Q: What does MS-B86bl give for Ti3GeO in Pm-3m (remark: doubtful)?
A: The mean atomic volume is 14.0 Å3/atom.

Task: estimate the HSE06+D3(BJ) result for C16H6F4N2O2 in P2_1/c (at a pressure of 6 GPa) (remark: doubtful: the cell isn't fully relaxed).
Answer: calculated VBM–CBM gap 1.60 eV

Task: estimate the r²SCAN result for Sr2BiNbO6 in C2/m.
Answer: average distance from the Sr site to its 5 nearest neighbors 2.567 Å

Q: What does r2SCAN+rVV10 give for calcite-type FeBO3 in R-3c?
A: The net magnetization is 0.00 μ_B/atom.

Task: estimate the PBEsol+SOC result for cubic CaVO3 in Pm-3m.
Answer: net magnetization 0.06 μ_B/atom

Task: estimate the PBEsol result for zircon-type ScVO4 in I4_1/amd.
Answer: E_onset (α = 10 μm⁻¹) 3.503 eV, power reflection coefficient at 589 nm 19.47 %, refractive index at 589 nm 2.580, extinction coefficient κ (λ = 589 nm) 0.000, refractive index at 193 nm 2.668 and extinction coefficient κ (λ = 193 nm) 1.752

Task: estimate the HSE06 result for ErOs2 in Fd-3m.
Answer: net magnetization 0.92 μ_B/atom
As measured, ErOs2 (MgZn2 type, P63/mmc) has a saturation moment per atom of 1.8 μB (0 K).

Q: What does PBEsol give for ZnZrO3 in R3c (using the ZnTiO3 cell parameters)?
A: The C33 is 264.9 GPa, the C44 is 64.86 GPa, the polycrystalline Poisson's ratio ν (Hill average) is 0.405, the polycrystalline P-wave velocity is 7.205 km/s, the polycrystalline transverse sound velocity is 2.876 km/s and the Debye temperature from elastic constants is 446.9 K.

Task: estimate the OFR2 result for SrO4 in C2/c.
Answer: power reflection coefficient at 589 nm 74.55 %, refractive index at 589 nm 0.079, extinction coefficient κ (λ = 589 nm) 0.279, refractive index at 193 nm 1.685 and extinction coefficient κ (λ = 193 nm) 0.276

Task: estimate the LDA result for TaWMoS6 in Cm (+2% biaxial strain in the (001) plane, other dimensions held).
Answer: calculated VBM–CBM gap 0.00 eV

Q: What does MACE-MPA-0 (machine-learned potential) give for PdPt2NiGe2 in P3m1?
A: The bulk modulus B is 144 GPa.

Q: What does r²SCAN give for Ga5NAs3P in R3m?
A: The formation enthalpy is -0.31 eV/atom.

Q: What does MACE-MPA-0 (machine-learned potential) give for CaAs in P-62m (uniaxial [0001] strain of -0.5%)?
A: The strain-induced change in total energy is 0.184 meV/atom and the uniaxial stress σ (positive in tension) is -0.455 GPa.

Task: estimate the PET-OMat-S (machine-learned potential) result for USi2 in I41/amd.
Answer: softest optical mode frequency at q = 0 (negative if unstable) 88.25 cm^-1

Q: What does MACE-MPA-0 (machine-learned potential) give for HfTa2Fe3 in P4/mmm?
A: The Voigt–Reuss–Hill shear modulus is 74.84 GPa, the Young's modulus (Voigt–Reuss–Hill average) is 196.6 GPa, the C11 is 284.9 GPa, the C12 is 124.5 GPa, the C13 is 125.0 GPa and the C33 is 264.5 GPa.

Q: What does HSE06 give for Nb3Si5C8 in P3m1 (at 6 GPa)?
A: The DOS within ~0.4 eV of E_F is 0.246 states/eV per atom.

Task: estimate the HSE06 result for BaCaPb in P4/nmm (remark: without LO-TO splitting).
Answer: highest phonon wavenumber at q = 0 (without LO–TO splitting) 189 cm^-1

Task: estimate the r²SCAN result for Zr2O in P-3m1.
Answer: DOS within ~0.2 eV of E_F 0.277 states/eV per atom and average v_F 5.996 10⁵ m/s

Q: What does HSE06 give for CrRuIrGa in R3m (+2% [1-100] uniaxial strain, lateral dimensions fixed)?
A: The maximum local spin moment is 2.707 μB.

Task: estimate the r²SCAN result for ScI3 in P6_3/m.
Answer: softest optical mode frequency at q = 0 (negative if unstable) 21.39 cm^-1

Task: estimate the r²SCAN result for AgC2N3 in Cmcm (uniaxial [001] strain of -1%) (remark: doubtful).
Answer: lattice parameter a 3.541 Å

Q: What does rVV10 give for Nb2ReS6 in Cm?
A: The formation enthalpy is -1.06 eV/atom.

Q: What does r2SCAN+D3(BJ) give for C28H32CdO9 in C2 (remark: doubtful: the cell isn't fully relaxed)?
A: The formation enthalpy is -0.38 eV/atom.

Task: estimate the HSE06 result for V3Se in I-42m (uniaxial [001] strain of +1.5%).
Answer: calculated VBM–CBM gap 0.00 eV

Q: What does HSE06 give for AuAg in Pm-3m (remark: doubtful: it includes the strain energy of another functional's geometry)?
A: The formation enthalpy is 0.00 eV/atom.
Experimentally, Ag0.5Au0.5 (alloy, Fm-3m) has a formation enthalpy of -0.95 kcal/mol (solid solution).

Task: estimate the SevenNet-l3i5 (machine-learned potential) result for Lu3NiGa2Al3 in P-62m.
Answer: formation enthalpy -0.66 eV/atom

Q: What does MACE-MPA-0 (machine-learned potential) give for Sr6AgIn in I4/mmm?
A: The formation enthalpy is -0.18 eV/atom.

Q: What does TM give for CuClI in P1 (P1 ordered phase, 50% dissimilar pairs) (remark: doubtful: it includes the strain energy of another functional's geometry)?
A: The energy difference ΔE with respect to the P-1 arrangement having 54% dissimilar-atom pairs is 12.19 meV/atom.

Task: estimate the PET-OMAD-S+D3(BJ) (machine-learned potential) result for wurtzite ZnS (shear strain of +3.6% between the [1-100] and [11-20] directions).
Answer: strain-induced change in total energy 2.500 meV/atom and τ 1.194 GPa

Q: What does PBEsol give for LiCdAlTe3 in Cm?
A: The Voigt–Reuss–Hill shear modulus is 12.43 GPa, the Young's modulus (Voigt–Reuss–Hill average) is 33.02 GPa, the polycrystalline Poisson's ratio ν (Hill average) is 0.328, the polycrystalline P-wave velocity is 3.203 km/s and the polycrystalline transverse sound velocity is 1.620 km/s.

Task: estimate the PET-OMat-S (machine-learned potential) result for AlB2-type MoB2.
Answer: C44 144.1 GPa, polycrystalline Poisson's ratio ν (Hill average) 0.267, polycrystalline P-wave velocity 8.115 km/s, polycrystalline transverse sound velocity 4.577 km/s and Debye temperature from elastic constants 734.2 K
As measured, MoB2 (phase not stated) has a Debye temperature of 534 K (calorimetric, low-temperature heat capacity).

Q: What does PBEsol give for MnTiF6 in Fm-3m?
A: The Voigt–Reuss–Hill shear modulus is 30.30 GPa, the Young's modulus (Voigt–Reuss–Hill average) is 80.95 GPa, the C11 is 184.3 GPa, the C12 is 31.30 GPa, the C44 is 14.42 GPa and the maximum local spin moment is 4.518 μB.